Computed values

Formula & Symmetry & System & Functional & Remark & Result \\
\hline
monoclinic HfO2 & P21/c & Nb on Hf's site next to S on O's site & PBE0 & a level of Nb_Hf–S_O may be missing & complex binding energy for Nb_Hf^{+1} + S_O^{+4} → (Nb_Hf-S_O)^{+5} (positive means attraction) -0.63 eV; complex binding energy for Nb_Hf^{+1} + S_O^{+2} → (Nb_Hf-S_O)^{+3} (positive means attraction) -0.29 eV; complex binding energy for Nb_Hf^{+1} + S_O^{0} → (Nb_Hf-S_O)^{+1} (positive means attraction) 0.25 eV; complex binding energy for Nb_Hf^{0} + S_O^{0} → (Nb_Hf-S_O)^{0} (positive means attraction) 0.35 eV; complex binding energy for Nb_Hf^{-1} + S_O^{0} → (Nb_Hf-S_O)^{-1} (positive means attraction) 0.59 eV \\
bixbyite In2O3 & Ia-3 & Mo on In's site next to interstitial F & PBE0 & F_i can rearrange into a lower defect & complex binding energy for Mo_In^{+2} + F_i^{-1} → (Mo_In-F_i)^{+1} (positive means attraction) 0.96 eV; complex binding energy for Mo_In^{+1} + F_i^{-1} → (Mo_In-F_i)^{0} (positive means attraction) 0.71 eV \\
rutile SnO2 & P42/mnm & Al on Sn's site next to N on O's site & HSE & - & complex binding energy for Al_Sn^{-1} + N_O^{0} → (Al_Sn-N_O)^{-1} (positive means attraction) 0.07 eV \\
HfZrO4 & Pc, No. 7 & La_Zr–Si_Hf center, alloy in an ordered configuration & HSE & - & complex binding energy for La_Zr^{-1} + Si_Hf^{+1} → (La_Zr-Si_Hf)^{0} (positive means attraction) 0.73 eV; complex binding energy for La_Zr^{-1} + Si_Hf^{0} → (La_Zr-Si_Hf)^{-1} (positive means attraction) 0.81 eV \\